Simulation summary

Within MACE-MPA-0 (machine-learned potential), Rb₂CuCl₃ in I4/mmm (remark: without LO-TO splitting) is found to have a highest optical phonon frequency at Γ of 279 cm⁻¹.
Within PET-OMAD-S (machine-learned potential), In₅BAlN₇ in R3m (remark: without LO-TO splitting) is found to have a highest optical phonon frequency at Γ of 633 cm⁻¹.
Ir₄Al₅ in P1̄ was studied in GGA-PBEsol (remark: doubtful: it relaxed to a cell whose proportions differ from the given one's by over 8%; without LO-TO splitting), where its highest optical phonon frequency at Γ equals 418 cm⁻¹.
VFePdNi in P2/m was studied in GGA-PBEsol (remark: without LO-TO splitting), where its highest optical phonon frequency at Γ equals 292 cm⁻¹.
UPt₄Sn in F4̄3m was studied in MACE-MPA-0 (machine-learned potential) (remark: without LO-TO splitting), where its highest optical phonon frequency at Γ equals 222 cm⁻¹.
Within rVV10, C₁₄H₈ClNO₂ in P2₁2₁2₁ (remark: without LO-TO splitting) is found to have a highest optical phonon frequency at Γ of 3138 cm⁻¹.
CoSbS3 in C2/m was studied in LDA (remark: without LO-TO splitting), where its highest optical phonon frequency at Γ equals 375 cm⁻¹.
Cs₂TlBr₃ in Immm was studied in r²SCAN (remark: without LO-TO splitting), where its highest optical phonon frequency at Γ equals 93 cm⁻¹.
hexagonal TaB₂ was studied in r²SCAN (remark: without LO-TO splitting), where its highest optical phonon frequency at Γ equals 808 cm⁻¹.
Within GGA-PBEsol, Sr₄CoAg₃ in R3̄m (remark: not the ground state; without LO-TO splitting) is found to have a highest optical phonon frequency at Γ of 131 cm⁻¹.
NaCl-type AmP was studied in r²SCAN (remark: doubtful; without LO-TO splitting), where its highest optical phonon frequency at Γ equals 203 cm⁻¹.
Within GGA-PBEsol, ordered Sc₂GeTe₀.₂₅Se₀.₇₅ in R3̄m (remark: without LO-TO splitting) is found to have a highest optical phonon frequency at Γ of 279 cm⁻¹.
Within rVV10, C6H9FO4 in P212121 (at 2 GPa) (remark: doubtful: the cell isn't fully relaxed; without LO-TO splitting) is found to have a highest optical phonon frequency at Γ of 3274 cm⁻¹.
Ca3PdGa3Ge2 in P-62m was studied in PET-OMAD-S (machine-learned potential) (remark: without LO-TO splitting), where its highest optical phonon frequency at Γ equals 250 cm⁻¹.
Tl₂MnF₅ in P4/mmm was studied in PET-OMat-S (machine-learned potential) (remark: without LO-TO splitting), where its highest optical phonon frequency at Γ equals 530 cm⁻¹.
In₃Al₅N₇P in P3m1 was studied in PET-OMAD-S (machine-learned potential) (remark: without LO-TO splitting), where its highest optical phonon frequency at Γ equals 786 cm⁻¹.
GePb₂ in P3̄m1 was studied in PET-OMat-S (machine-learned potential) (remark: without LO-TO splitting), where its highest optical phonon frequency at Γ equals 192 cm⁻¹.
Ca₆Tl₂O in Fm3̄m was studied in HSE (remark: without LO-TO splitting), where its highest optical phonon frequency at Γ equals 284 cm⁻¹.
Within GGA-PBEsol, Hf3Ru4N7 in C2/m (remark: without LO-TO splitting) is found to have a highest optical phonon frequency at Γ of 647 cm⁻¹.
Within SevenNet-l3i5 (machine-learned potential), Mg₄Ir₈Al₃Si in Pm3̄m (remark: without LO-TO splitting) is found to have a highest optical phonon frequency at Γ of 420 cm⁻¹.
Within WC, Sb₂GaP₂As in Imm2 (remark: without LO-TO splitting) is found to have a highest optical phonon frequency at Γ of 335 cm⁻¹.
LaZrNO₂ in Pmma was studied in MACE-MPA-0 (machine-learned potential) (remark: without LO-TO splitting), where its highest optical phonon frequency at Γ equals 879 cm⁻¹.
Sc₅Co₄In in P4/mmm was studied in PET-OMat-S (machine-learned potential) (remark: without LO-TO splitting), where its highest optical phonon frequency at Γ equals 303 cm⁻¹.
V₄TaIr₅ in P4/mmm was studied in MACE-MPA-0 (machine-learned potential) (remark: without LO-TO splitting), where its highest optical phonon frequency at Γ equals 271 cm⁻¹.